First-principles data

| Formula | Symmetry | Functional | V/N [Å³ per atom] |
|---|---|---|---|
| MgLaYAl | F-43m | LDA | 25.2 |
| Cs2AuScH6 | Cm | HSE06 | 22.9 |